When cesium mercury fluoride (CsHgF4) in C2/c is calculated with r²SCAN+rVV10, with HSE06's ε∞, the highest phonon frequency at Γ with the non-analytical term correction is 532 cm⁻¹ and the total hyperbolic bandwidth is 170 cm⁻¹.
When gadolinium gold oxide (Gd3Au5O12) in P-1 is calculated with DFT-r2SCAN (remark: the magnetic order is undecided), the min(E_non-FM) − EFM is -1 meV per magnetic atom.
When barium cerium telluride (Ba3CeTe7) in Imm2 is calculated with r²SCAN+rVV10, the crystallographic density Dx is 5.77 g/cm3, the energy above the convex hull of competing phases is 61 meV atom⁻¹ and the cohesive energy is 4.12 eV per atom.
When strontium dysprosium manganese oxide (Sr3DyMn2O8) in Amm2 is calculated with DFT-r2SCAN, the cell volume per atom is 13 A^3/atom.
We ran DFT-HSE06 on aluminum vanadium oxide (Al4V2O11) in P-1 and found that its calculated Eg^dir is 3.92 eV.
We ran DFT-HSE06 on Cu2CdGeTe4 in I-42m and found that its calculated Eg^dir is 0.74 eV and its calculated SOC-corrected band gap is 0.46 eV.
We ran r²SCAN+rVV10 on Ba7(O2)8 in I4/mmm and found that its crystallographic density Dx is 5.14 g/cm3, its energy above the convex hull of competing phases is 75 meV atom⁻¹, its cohesive energy is 4.57 eV per atom and its DOS(EF) is 0.51 per eV per atom.
We ran DFT-r2SCAN on Ru4Os5Ga3Al3Si9 in P-1 and found that its bulk modulus K is 210 GPa.
When barium zinc oxide (BaZnO2) in Pbca is calculated with r²SCAN+rVV10, the G-modulus is 28 GPa and the Young's modulus of elasticity is 75 GPa.
We ran DFT-r2SCAN on Cd3Te2S in P31m and found that its crystallographic density Dx is 5.47 g/cm3, its energy above the convex hull of competing phases is 31 meV atom⁻¹ and its cohesive energy is 2.40 eV per atom.
We ran r²SCAN+rVV10 on the ordered In0.25Ga0.75Sb(331) surface in P-43m (remark: may be polar) and found that its E_surf is 0.8 J/m^2.
We ran DFT-r2SCAN on the Ru-Os-Ir compound Ru2Os4Ir in P63/mmc and found that its bulk modulus K is 395 GPa.